Computed values

| Formula | Symmetry | Case | Method | Result |
|---|---|---|---|---|
| trigonal SrGe$_2$ (strontium digermanide) | P-3m1, trigonal | - | PBE | energy of formation -0.49 eV/atom |
| rhombohedral LuTlPI | R3m, rhombohedral | -2.4% equibiaxial strain in (0001) | HSE06@PBE | calculated band gap 2.31 eV |
| trigonal MoZr$_2$CN$_2$ | P3m1, trigonal | under 6 GPa pressure | PBE | lattice constant a 3.201 Å; lattice constant c 7.720 Å; density 7.717 g/cm³; mean distance to the nearest neighbour 2.211 Å; mean distance from the Mo site to its 6 nearest neighbours 2.224 Å |
| hexagonal TiNiGa | P-62m, hexagonal | - | optB86b-vdW | density of states within about 0.2 eV of the Fermi level 0.618 states/eV per atom |